Calculated properties

At the the study of a defect (r2SCAN, against HSE06's band edges) level, the H interstitial (H_i) in Ba3SiTe5 (No. 33) shows a defect's formation energy in mid-gap, under the growth that favours it of 1.08 eV.

At the the study of a defect (r2SCAN, against HSE06's band edges) level, As on Se's site in YAgSe2 (Pnma) shows a defect's formation energy in mid-gap, under the growth that favours it of 0.95 eV.

At the the study of a defect (r2SCAN, against HSE06's band edges, with one trapped carrier's self-interaction removed) level, interstitial H in Cs2TeI6 (Fm-3m) shows a defect's formation energy in mid-gap, under the growth that favours it of 1.46 eV.

At the the study of a defect (r2SCAN, against HSE06's band edges, with one trapped carrier's self-interaction removed) level, the Na interstitial (Na_i) in eulytite (bismuth orthosilicate) shows a defect's formation energy in mid-gap, under the growth that favours it of 0.87 eV and a mid-gap cost of interstitial Na from its element of -0.97 eV.

According to the study of a defect (r2SCAN, against HSE06's band edges), a vacancy on the S sublattice (VS) in Ca3Ga2As2S2 (No. 166) has a defect's formation energy in mid-gap, under the growth that favours it of 2.22 eV.

According to the study of a defect (r2SCAN, against HSE06's band edges, with one trapped carrier's self-interaction removed), Li on Zn's site in Zn2InPN4 (Pmn21) has a defect's formation energy in mid-gap, under the growth that favours it of 0.97 eV.

According to the study of a defect (r2SCAN, against HSE06's band edges), a Na-for-Cd substitution (NaCd) in CdUO4 (cadmium uranate) (No. 14) has a defect's formation energy in mid-gap, under the growth that favours it of 0.63 eV.

According to the study of a defect (r2SCAN+rVV10, against HSE06's band edges), the H interstitial (H_i) in ReSeS (rhenium sulfide selenide) (No. 2) has a defect's formation energy in mid-gap, under the growth that favours it of 1.92 eV.

According to the study of a defect (r2SCAN+rVV10, against HSE06's band edges, with one trapped carrier's self-interaction removed), a Sb-for-Te substitution (SbTe) in LiZn2InTe4 (No. 17) has a defect's formation energy in mid-gap, under the growth that favours it of 0.97 eV.

At the the study of a defect (r2SCAN, against HSE06's band edges) level, a N-for-O substitution (NO) in PbCu2O2 (No. 15) shows a defect's formation energy in mid-gap, under the growth that favours it of 3.06 eV.

According to the study of a defect (r2SCAN+rVV10, against HSE06's band edges), the H interstitial (H_i) in In6Al6SbAs11 (No. 1) has a defect's formation energy in mid-gap, under the growth that favours it of 1.79 eV.

According to the study of a defect (r2SCAN+rVV10, against HSE06's band edges), the H interstitial (H_i) in Cs4PdTe2Cl2 (No. 65) has a defect's formation energy in mid-gap, under the growth that favours it of 1.71 eV.

At the the study of a defect (r2SCAN, against HSE06's band edges) level, the H interstitial (H_i) in Be4Si4SbAs7 (No. 1) shows a defect's formation energy in mid-gap, under the growth that favours it of 1.71 eV.

At the the study of a defect (r2SCAN, against HSE06's band edges) level, interstitial Cu in In4Sn3O12 (P-1) shows a defect's formation energy in mid-gap, under the growth that favours it of -0.14 eV and a mid-gap cost of interstitial Cu from its element of -0.14 eV.

According to the study of a defect (r2SCAN+rVV10, against HSE06's band edges), a Sb-for-Te substitution (SbTe) in Al2Te3 (aluminum telluride) (No. 169) has a defect's formation energy in mid-gap, under the growth that favours it of 0.85 eV.

According to the study of a defect (r2SCAN+rVV10, against HSE06's band edges), the H interstitial (H_i) in NaIrS2 (No. 166) has a defect's formation energy in mid-gap, under the growth that favours it of 2.13 eV and a formation energy of interstitial H⁺ at the valence-band top of 1.31 eV.